Computed values

HSE06 ΔSCF on r2SCAN+rVV10 geometries gives a C atom (in C16H41HfN4; bonded to 3 H and C; 2.5 Å above the adsorbate-free surface's top heavy atom) of reacted Hf(NEt2)4 (turned into C16H41HfN4 (with H from the slab, on O)) on α-cristobalite SiO2(101) with 4.9 single silanols per nm² (coverage 0.61 per nm²) (remark: not checked against measurements; other products may be lower) a core-level C 1s binding-energy shift (relative to C bonded to 3 H and C in gaseous Hf(NEt2)4) of 0.65 eV. transition-state theory on r2SCAN+rVV10 gives bis(ethylbenzene)molybdenum adsorbed on a full inhibitor layer of butanal (bound by butanal → C4H7O* + ½ H2; 5.6 per nm²) on bare TiN(100) (1.78 nm² cell) (remark: not checked against measurements; its electronic state is in doubt; with estimated vibrations) an Arrhenius E_des for intact molecular desorption at 250 °C of 0.57 eV, a log₁₀ of the Arrhenius prefactor for desorption of the intact molecule, in s⁻¹, at 250 °C of 18.4, a log10(k_des/s⁻¹) for molecular desorption at 150 °C of 11.6 and a log10(k_des/s⁻¹) for molecular desorption at 250 °C of 12.9. r2SCAN meta-GGA gives Mo migration by the interstitial mechanism in NbN (P-6m2) (remark: not checked against measurements) an activation energy for migration in the [001] direction of 1.68 eV, an Em (3D) of 1.94 eV and a highest saddle-point energy along the Mo diffusion path relative to bulk Mo of 13.70 eV. rev-vdW-DF2 gives the surface reaction CH2CHC(O)CHCHCHC(ads) + O(ads) → CH2CHC(O)CHCCHC(ads) + OH(ads) on Rh(111) (remark: not checked against measurements) a ΔE of reaction with adsorbates at infinite separation of 0.36 eV. HSE06 on r2SCAN geometries predicts that In2O3 (Ia-3) with Sb on 3.12% of the In sites (9.5×10²⁰ cm⁻³) (periodic array of neutral dopants, site beside 6 O, at the undoped r2SCAN lattice, site symmetry -3, no spin-orbit coupling) (remark: not checked against measurements; another form is close in energy, and other methods may prefer it; its carriers just fill a band of the ordered array, and might be free in a random alloy) has a dopant-induced VB edge shift (host-core reference) of -0.065 eV, a remaining spectral weight at the top of the valence band of 94 %, a Sb share of the VB edge of 0.1 %, a CBM shift upon doping, with host-core alignment of -0.413 eV, a remaining spectral weight at the bottom of the conduction band of 93 % and a Sb contribution to the conduction band minimum of 6.0 %. r2SCAN meta-GGA gives a Ga atom (bonded to 4 O; 2.34 Å from the defect) at interstitial H (charge +1; as a hydroxyl; nearest metals Ga at 2.3 Å, Zn at 2.5 Å, In at 2.5 Å, Ga at 2.6 Å and Zn at 2.9 Å) in amorphous indium gallium zinc oxide with an atomic ratio of In:Ga:Zn = 2:1:2 (remark: not checked against measurements; a learned potential made the glass; without the cell's charged background, about 0.2 eV higher per unit of positive charge; with the core hole its sign may differ) a Ga 1s binding energy shift in the initial-state approximation, relative to the Ga mean in the pristine film of 0.11 eV and an initial-state Ga 1s core-level binding energy shift relative to the same atom in the defect-free structure of 0.13 eV. ωB97M-V/C-PCM//B3LYP-D4 gives the aqueous oxidation of the Ge-Si bond of Ge(SiH3)(OH)2-SiH3 (a cluster model of SiGe) by Br2 (3 further explicit waters, etchant at 1 mol/L, one-step oxidation) (remark: this method missed its lab check) a ΔGRC relative to isolated reactants (T = 25 °C) of 22.3 kJ mol⁻¹, a ΔG(separated reactants → TS, 25 °C) for concerted formation of Ge–Br and Si–Br and cleavage of Ge–Si and Br–Br of 87.9 kJ mol⁻¹ and a free energy of the product complex with respect to the isolated reactants at 25 °C of -289.1 kJ mol⁻¹. r2SCAN on r2SCAN+rVV10 geometries predicts that a vacancy of O at the 180° domain wall on (100) in polar orthorhombic (Pca21) HfO2 (with the tetragonal pattern kept and the polar layers in register, charge +2, defect at (0.25, 0.25, 0.25) of the non-polar parent's cell, 4-fold O site, one defect per 51 Å² of wall, wall moving with oxygen staying in its cation tetrahedron) (remark: not checked against measurements; depends on the cell's width) has a clean-wall barrier for an equal wall area of 0.321 eV.